Calculated properties

r2SCAN+rVV10 run on P4₂/mnm GeO₂ (101) on R-3 MgTiO₃ (0001) finished: work per unit area to separate the interface into two free surfaces = 0.877 J/m2, minimum distance across the interface d_min = 2.05 angstrom, interface dipole Δ = -0.163 eV
r2SCAN+rVV10 run on Fm-3m Pd (100) on P4₂/mnm RuO₂ (110) finished: work per unit area to separate the interface into two free surfaces = 2.05 J/m2, minimum distance across the interface d_min = 1.92 angstrom, work function of Pd minus that of RuO₂ = -0.332 eV
r2SCAN+rVV10 run on R-3m Sb (0001) on Fm-3m HgPo (100) finished: work per unit area to separate the interface into two free surfaces = 0.452 J/m2, minimum distance across the interface d_min = 3.27 angstrom, work function of Sb minus that of HgPo = -0.518 eV
r2SCAN+rVV10 run on F-43m BAs(111)B on F-43m BeS(111)A, fit 4 finished: work per unit area to separate the interface into two free surfaces = 2.83 J/m2, minimum distance across the interface d_min = 2.10 angstrom
r2SCAN+rVV10 run on Fm-3m NaBr (100) on Fm-3m LiI (100) finished: work per unit area to separate the interface into two free surfaces = 0.424 J/m2, minimum distance across the interface d_min = 2.83 angstrom, interface dipole Δ = -0.638 eV
r2SCAN+rVV10 run on Fm-3m MgO (100) on Fd-3m ZnRh₂O₄ (110), lattice match 2 finished: work per unit area to separate the interface into two free surfaces = 1.27 J/m2, minimum distance across the interface d_min = 2.07 angstrom, interface dipole Δ = -0.615 eV
r2SCAN+rVV10 run on Im-3m Mo (110) on Fm-3m CaF₂ (110), lattice match 2 (remark: this method failed a lab check: work of separation) finished: work per unit area to separate the interface into two free surfaces = 0.678 J/m2
r2SCAN+rVV10 run on P6₃mc ZnO (11-20) on Pna2₁ CdP₂ (110), lattice match 2 finished: work per unit area to separate the interface into two free surfaces = 0.852 J/m2, minimum distance across the interface d_min = 2.21 angstrom, interface dipole Δ = 0.484 eV